r²SCAN run on amorphous InGaZnO4, H atom (neighbours Ga at 1.59 Å (which has 3 O), Zn at 1.88 Å (3 O); nearest O at 2.64 and 2.76 Å) at an O vacancy with one H 3.5 Å away (charge 0; as H on metal; the missing O was bonded to 1 In, 1 Ga and 2 Zn; the metals nearest to the vacant site are Zn at 1.6 Å, Ga at 2.1 Å, Zn at 2.2 Å, Zn at 2.2 Å and Zn at 3.6 Å) (remark: not checked against measurements; a learned potential made the glass; this form is never the stable one in HSE06) finished: A_iso(¹H) = 4.8 MHz, principal value of A(¹H) with the smallest magnitude = 3.3 MHz, principal hyperfine parameter Aii of ¹H (second largest in magnitude) = 3.7 MHz, ¹H HFCC (largest-magnitude principal component) = 7.3 MHz
r²SCAN run on amorphous In-Ga-Zn oxide (In:Ga:Zn = 1:3:2), H atom (neighbours In at 1.73 Å (which has 5 O), In at 2.03 Å (5 O), Ga at 2.16 Å (5 O); nearest O at 2.41 and 2.46 Å) at an O vacancy with one H 4.2 Å away (charge 0; as H on metal; the missing O was bonded to 2 In and 1 Ga; the metals nearest to the vacant site are Ga at 1.9 Å, Zn at 1.9 Å, Zn at 2.3 Å, In at 3.1 Å and Ga at 3.8 Å) (remark: not checked against measurements; a learned potential made the glass; this form is never the stable one in HSE06) finished: A_iso(¹H) = 6.8 MHz, principal value of A(¹H) with the smallest magnitude = 6.0 MHz, principal hyperfine parameter Aii of ¹H (second largest in magnitude) = 6.1 MHz, ¹H HFCC (largest-magnitude principal component) = 8.3 MHz
r²SCAN run on amorphous gallium-zinc oxide (2:1 Ga:Zn), H atom (neighbours Ga at 1.62 Å (which has 3 O), Ga at 1.75 Å (4 O); nearest O at 2.53 and 2.58 Å) at an O vacancy with one H 3.6 Å away (charge 0; as H on metal; the missing O was bonded to 2 Ga and 1 Zn; the metals nearest to the vacant site are Ga at 1.6 Å, Ga at 1.8 Å, Zn at 2.1 Å, Ga at 3.2 Å and Ga at 3.3 Å) (remark: not checked against measurements; a learned potential made the glass; this form is never the stable one in HSE06) finished: A_iso(¹H) = 1.3 MHz, principal value of A(¹H) with the smallest magnitude = 0.4 MHz, principal hyperfine parameter Aii of ¹H (second largest in magnitude) = 0.8 MHz, ¹H HFCC (largest-magnitude principal component) = 2.8 MHz
HSE06 on r²SCAN geometries run on amorphous indium-zinc oxide (5:1 In:Zn), H atom (neighbours Zn at 1.75 Å (which has 3 O), In at 2.20 Å (4 O); nearest O at 2.38 and 2.74 Å) at interstitial H (charge 0; as H on metal; nearest metals Zn at 1.8 Å, In at 2.2 Å, In at 2.8 Å, In at 3.0 Å and Zn at 3.1 Å) (remark: a learned potential made the glass; the structure isn't a minimum in HSE06; this form is never the stable one in HSE06) finished: A_iso(¹H) = 804 MHz, principal value of A(¹H) with the smallest magnitude = 802 MHz, principal hyperfine parameter Aii of ¹H (second largest in magnitude) = 804 MHz, ¹H HFCC (largest-magnitude principal component) = 805 MHz